Computed values

crystal; symmetry; case; theory; remark; result
monoclinic sodium lithium zinc oxide NaLiZnO2; C2/m; -; MACE-MPA-0+D3(BJ) (machine-learned potential); doubtful: it relaxed to a cell whose proportions differ from the given one's by over 8%; volume 12 Å³/atom
orthorhombic CuHgSI(010) surface; Pna2_1; film 8.3 angstroms in thickness; HSEsol; -; electron affinity 3.9 eV
rhombohedral Y-Ru-Cu-Zn compound Y4RuCu2Zn(11-20) surface; R-3m; film 4.9 angstroms in thickness; DFT (PBEsol); -; surface energy 1.1 J/m2
tetragonal Zr-Pd-Cu compound Zr2Pd9Cu; P4/mmm; neutral Cu_Pd center (site 2 of 4), 24-atom supercell, referenced to the pure elements; HSE06 hybrid DFT; doubtful: it includes the strain energy of another functional's geometry; formation energy 0.7 eV
hexagonal scandium zirconium oxide Sc2ZrO; P6_3/mmc; -; SevenNet-l3i5 (machine-learned potential); doubtful: it relaxed to a cell whose proportions differ from the given one's by over 8%; lowest optical phonon at the zone centre (negative if imaginary) -88.49 cm⁻¹
B2 TiCo; Pm-3m; Sc substituting for Ti, 1 in 16; r2SCAN meta-GGA; -; "density of states within about 0.4 eV of the Fermi level 0.594 states/eV per atom; spin polarisation near the Fermi level 62.04 %; net spin moment of the cell 13.32 μB; largest spin moment on one atom 1.403 μB"
rhombohedral tantalum manganese germanide Ta2Mn3Ge; R-3m; neutral v_Mn center, 24 atoms/cell; HSE06 hybrid DFT; -; "density of states within about 0.4 eV of the Fermi level 0.578 states/eV per atom; spin polarisation near the Fermi level 8.60 %; net spin moment of the cell 25.8 μB; largest spin moment on one atom 3.508 μB"
gadolinium aluminate perovskite; -; -; DFT (PBEsol); -; net magnetic moment 1.4 μB/atom
triclinic Ta3Re3S11Cl; P1; near configuration; r²SCAN+D3(BJ); doubtful: the reference from which the result counts may be unsound; interaction energy of the pair (negative for attraction) 0.674 eV
monoclinic Pb7Se3Te4; Cm; neutral Te_Pb center (site 7 of 7), 42-atom supercell, referenced to the pure elements; DFT-LDA; doubtful: it includes the strain energy of another functional's geometry; formation energy 1.8 eV
WRh2Cu; I4/mmm; -; PET-OMAD-S (machine-learned potential); -; lowest optical phonon at the zone centre (negative if imaginary) 134.3 cm⁻¹
TiAlV2C4; P-1; neutral C vacancy (next to 2 Al, 1 Ti and 3 V), 32-atom cell, from the pure elements; r2SCAN meta-GGA; -; formation energy -0.3 eV